Computed values

| Compound | Symmetry | System | Functional | Remark | Lattice thermal conductivity κL at 200 K [W/m-K] | Lattice thermal conductivity κL at 400 K [W/m-K] | Lattice thermal conductivity κL at 600 K [W/m-K] |
|---|---|---|---|---|---|---|---|
| zinc-blende Ge0.5Si0.5 | F-43m, cubic | Nb substituting for Si, modeled as ordered, net defect charge -1 e, 2S = 2, defects at 1 × 10²⁶ m⁻³, scattering by free carriers omitted | r²SCAN + T-matrix and Boltzmann transport | this method missed its lab check on dopants that give free carriers; leaves out scattering by the defect's spin or reorientation; the real, disordered material conducts heat much less well | 58.4 | 34.4 | 25.9 |
| wurtzite AlN | P63mc, hexagonal | Si substituting for Al, defect charge +1, conc. 1E20 cm-3, w/o free-carrier scattering, directional avg. | HSE06 (partly with r²SCAN force constants) + T-matrix and Boltzmann transport | the same calculation in r2SCAN missed its lab check on dopants that give free carriers; the defect's scattering is probably a little low | 590 | 203 | 123 |
| C | Fd-3m, cubic | Zn in an interstitial position, net charge -1, 1 unpaired e⁻, 1E20 defects/cc, free-carrier scattering omitted | r²SCAN + T-matrix and Boltzmann transport | this method missed its lab check on dopants that give free carriers; leaves out scattering by the defect's spin or reorientation | 783 | 390 | 343 |
| beta-SiC | - | Nb substituting for C, off-centre Nb configuration, q = +1, n_def = 1 × 10^20 cm^-3, phonon–electron scattering omitted | r²SCAN + T-matrix and Boltzmann transport | this method missed its lab check on dopants that give free carriers; the defect's scattering is probably a little low; may not be converged in the phonon mesh | 220 | 135 | 101 |
| β-Ga2O3 | C2/m, monoclinic | Zr substituting for Ga, direction-averaged, octahedral Ga position, defect charge +1, N_defect = 1 x 10^20 cm^-3, carrier scattering of phonons omitted | PBEsol (partly with r²SCAN force constants) + T-matrix and Boltzmann transport | the same calculation in r2SCAN missed its lab check on dopants that give free carriers; the defect's scattering is probably a little low | 22.5 | 10.9 | 7.26 |
| zinc-blende AlAs | F-43m | In on Al's site, neutral, 1e20 defects/cm³ | HSE06 (partly with r²SCAN force constants) + T-matrix and Boltzmann transport | the same calculation in r2SCAN missed its lab check | 54.2 | 31.6 | 22.5 |
| diamond cubic Si | - | Y substitutional, off-centre Y configuration, q = +1, n_def = 1 × 10^20 cm^-3, phonon–electron scattering omitted | HSE06 (partly with r²SCAN force constants) + T-matrix and Boltzmann transport | the same calculation in r2SCAN missed its lab check on dopants that give free carriers; rough, as its electronic state depends on the k-points | 78.3 | 46.0 | 34.3 |
| bixbyite In2O3 | - | As substituting for O, off-centre As configuration, q = +1, n_def = 1 × 10^20 cm^-3, phonon–electron scattering omitted | PBEsol (partly with r²SCAN force constants) + T-matrix and Boltzmann transport | the same calculation in r2SCAN missed its lab check on dopants that give free carriers; the defect's scattering is probably a little low | 13.3 | 7.09 | 5.09 |
| BN | F-43m | interstitial O, charge -2, no free-carrier scattering, 1e20 defects/cm³ | r²SCAN + T-matrix and Boltzmann transport | this method missed its lab check on dopants that give free carriers; the defect's scattering is probably a little low | 564 | 231 | 187 |
| ZB InP | - | Ge substituting for In, net charge +1 per defect, number density 1 x 10^20/cm^3, scattering by free charge carriers excluded | HSE06 (partly with r²SCAN force constants) + T-matrix and Boltzmann transport | the same calculation in r2SCAN missed its lab check on dopants that give free carriers; the defect's scattering is probably a little low | 59.0 | 31.2 | 20.6 |
| ZnInGaO4 | R3m, rhombohedral | Y substituting for Zn, ordered approximant, 1e20 defects/cc, each with charge +1, excl. free-carrier scattering, directional avg. | HSE06 (partly with r²SCAN force constants) + T-matrix and Boltzmann transport | the same calculation in r2SCAN missed its lab check on dopants that give free carriers; the defect's scattering is probably a little low; the real, disordered material conducts heat much less well | 34.3 | 15.5 | 10.1 |
| cubic BAs | - | Si in an interstitial position, net charge +2 per defect, number density 1 x 10^20/cm^3, scattering by free charge carriers excluded | r²SCAN + T-matrix and Boltzmann transport | this method missed its lab check on dopants that give free carriers | 201 | 107 | 81.0 |
| zinc-blende GaP | F-43m | Al on Ga's site, neutral, 1e20 defects/cm³ | PBEsol (partly with r²SCAN force constants) + T-matrix and Boltzmann transport | the same calculation in r2SCAN missed its lab check | 108 | 51.8 | 32.6 |
| zinc-blende GaAs | F-43m, cubic | Cd substituting for Ga, net charge -1 per defect, number density 1 x 10^20/cm^3, scattering by free charge carriers excluded | HSE06 (partly with r²SCAN force constants) + T-matrix and Boltzmann transport | the same calculation in r2SCAN missed its lab check on dopants that give free carriers; the defect's scattering is probably a little low | 41.5 | 22.4 | 15.4 |
| alpha-GaN | - | Ti substituting for Ga, defect charge +1, conc. 1E20 cm-3, w/o free-carrier scattering, directional avg. | HSE06 (partly with r²SCAN force constants) + T-matrix and Boltzmann transport | the same calculation in r2SCAN missed its lab check on dopants that give free carriers; the defect's scattering is probably a little low; from a small supercell, whose images affect the defect strongly | 294 | 134 | 87.9 |
| m-HfO2 | - | Li substituting for Hf, defect charge -3, conc. 1E20 cm-3, w/o free-carrier scattering, directional avg. | r²SCAN + T-matrix and Boltzmann transport | this method missed its lab check on dopants that give free carriers; the defect's scattering is probably a little low; the host's anharmonic force constants fit less well than usual; rough, as an atom is too loosely held to be harmonic | 12.8 | 7.44 | 5.41 |
| zinc-blende BP | - | F substituting for P, charge state 0, optimized geometry with off-center F, 1E20 defects/cc | r²SCAN + T-matrix and Boltzmann transport | this method missed its lab check | 222 | 109 | 80.3 |
| periclase (MgO) | - | Sn substituting for Mg, charge state 0, 1×10²⁰ defects per cm³ | HSE06 (partly with r²SCAN force constants) + T-matrix and Boltzmann transport | the same calculation in r2SCAN missed its lab check | 49.9 | 28.6 | 19.5 |
| cubic InAs | F-43m, cubic | Hf substituting for In, net charge +1 per defect, number density 1 x 10^20/cm^3, scattering by free charge carriers excluded | PBEsol (partly with r²SCAN force constants) + T-matrix and Boltzmann transport | the same calculation in r2SCAN missed its lab check on dopants that give free carriers; the defect's scattering is probably a little low; the host's gap nearly or wholly closes in this functional | 17.9 | 9.69 | 6.47 |
| corundum (Al2O3) | - | Si substituting for Al, defect charge -1, conc. 1E20 cm-3, w/o free-carrier scattering, directional avg. | HSE06 (partly with r²SCAN force constants) + T-matrix and Boltzmann transport | the same calculation in r2SCAN missed its lab check on dopants that give free carriers; the defect's scattering is probably a little low | 43.6 | 20.3 | 14.0 |
| zinc-blende AlSb | - | O in an interstitial position, net charge -2 per defect, number density 1 x 10^20/cm^3, scattering by free charge carriers excluded | PBEsol (partly with r²SCAN force constants) + T-matrix and Boltzmann transport | the same calculation in r2SCAN missed its lab check on dopants that give free carriers; the defect's scattering is probably a little low | 22.4 | 13.3 | 9.63 |